Simulation summary

When a two-dimensional structure of Zn2PI (two layers, parallel, I over I) is calculated with PBE+D3(BJ), the a-axis length is 4.029 Å, the average nearest-neighbor distance is 2.403 Å, the thickness between the outermost atoms is 10.84 Å and the center-to-center interlayer distance is 7.023 Å.
When ordered MgS0.25Se0.25Te0.5 in P4mm is calculated with GGA-PBE, the a-axis length is 4.042 Å, the cell parameter along the c axis is 11.40 Å, the ρ_calc is 4.133 g cm⁻³, the average nearest-neighbor distance is 2.663 Å and the mean shortest distance from Mg to any other atom is 2.603 Å.